* Fe2ZrBC [Cmcm, no. 63]: r2SCAN + spin-orbit coupling magnetocrystalline anisotropy constant 0.67 MJ/m³, MAE 0.11 meV per magnetic atom
* KPI3 [P-1, no. 2]: r2SCAN+rVV10 nearest-neighbour spacing d(P–P) 2.22 Å, dNN(P–I) 2.49 Å, dNN(K–I) 3.44 Å
* Rb3CrPu2Te6 [C2/m]: r2SCAN+rVV10 ⟨V_Bader⟩(Rb) 30.0 Å^3, ⟨V_Bader⟩(Cr) 13.5 Å^3, ⟨V_Bader⟩(Pu) 23.6 Å^3, ⟨V_Bader⟩(Te) 47.0 Å^3
* PdCr2C [R3m, no. 160]: r²SCAN bulk modulus K 155 GPa
* Ir2AuS4 [Fd-3m, no. 227]: r²SCAN bulk modulus K 129 GPa
* SrCsBr2Cl [P4/mbm, no. 127]: r²SCAN electronic band gap at the r2SCAN level without SOC 5.38 eV
* C12H16CdK2N12O16 [C2/m]: r2SCAN+rVV10 main component Vzz of the EFG tensor at K -0.89 ×10²¹ V/m², quadrupole asymmetry parameter for potassium 0.22, magnitude of CQ(K) 1.29 MHz, highest-frequency K NQR line 0.651 MHz, main component Vzz of the EFG tensor at Cd -8.30 ×10²¹ V/m², quadrupole asymmetry parameter for cadmium 0.81
* V3OF11 [P1, no. 1]: r2SCAN+U+rVV10 net magnetic moment μ 0.07 μB per atom
* La5Si2Sb [I4/mcm, no. 140]: r²SCAN computed bandgap 0.00 eV
* Zn3Mg2Sc [P4/mmm, no. 123]: r²SCAN L* value 83, a* 0.00, CIELAB b* 1, C* 1
* Pd3CaSr2As4 [P-4m2, no. 115]: r²SCAN mean atomic volume 21.8 Å^3/atom
* La2GeSi2 [C2/m]: r²SCAN nearest-neighbour spacing d(Si–Si) 2.33 Å, dNN(Ge–Si) 2.50 Å, dNN(La–Si) 3.02 Å, dNN(La–Ge) 3.14 Å
* CaCu2AlSi [Imm2]: r²SCAN formation energy per atom -0.34 eV/atom
* Pd2IrCa8 [Cm, no. 8], 193Ir Mössbauer spectrum: r²SCAN Ir isomer shift relative to Ir metal 2.38 mm/s
* Ca5YIn6 [Immm]: r²SCAN mean Bader charge on calcium atoms 1.31 e, mean Bader charge on yttrium atoms 1.46 e, mean Bader charge on indium atoms -1.33 e
* ScCu4S4 [I-42m, no. 121]: r²SCAN formation energy per atom -0.69 eV/atom